Computed values

We ran r²SCAN on AlInO4Zn [R3m, No. 160] and found that its calculated band gap is 2.4 eV. We ran PBE0@PBE on Li8OTe3 [Pm-3m, No. 221] and found that its calculated band gap is 2.9 eV.